Simulation summary

r²SCAN predicts that cubic Ta4W3Ru in Im-3m has a density of 17.32 g/cm³, an energy above competing phases of -1 meV/atom, a cohesive energy of 7.96 eV/atom and a states at Fermi level of 0.31 per eV per atom. r²SCAN predicts that hexagonal YCo3Ni2 in P6/mmm has a density of 7.79 g/cm³, an energy above competing phases of 47 meV/atom, a cohesive energy of 4.73 eV/atom and a states at Fermi level of 0.85 per eV per atom.